* bare 2×2-reconstructed Si(111) containing adatoms and rest atoms, following fluorine adsorption to 15.6 × 10¹⁴ cm⁻², 1.53 nm² cell: r²SCAN+rVV10 (remark: a rebuilt layer, which a real surface needn't reach; from a provisional projection) mean ICOHP of the intact Si–Si back bonds before modification, for surface Si bonded to 3 F of the added atoms -4.28 eV, mean ICOHP of remaining silicon–silicon back bonds after the modification at surface Si attached to 3 added F -6.13 eV
* 4H-SiC(000-1) surface with every top C atom bearing one H, once 2.0 HF/nm² have been adsorbed, 0.98 nm² cell: r²SCAN+rVV10 (remark: a rebuilt layer, which a real surface needn't reach; from a provisional projection; on the hexagonally stacked one of this polytype's two terraces) initial-state average ICOHP of the back bonds to Si left unbroken, for surface C that gains 1 added H neighbours -7.20 eV, mean ICOHP of the intact C–Si back bonds after modification, for surface C bonded to 1 added H -7.37 eV
* rearranged bare C54-TiSi$_2$(001) carrying 7.7 adsorbed Cl per nm², 1.57 nm² cell: r²SCAN+rVV10 (remark: a rebuilt layer, which a real surface needn't reach; from a provisional projection) initial mean ICOHP of the Ti–Si back bonds that survive modification, for surface Ti that ends up lifted and bonded to 4 added Cl -2.03 eV, average ICOHP of the intact Ti–Si back bonds after modification for a lifted surface Ti atom bonded to 4 added Cl -2.27 eV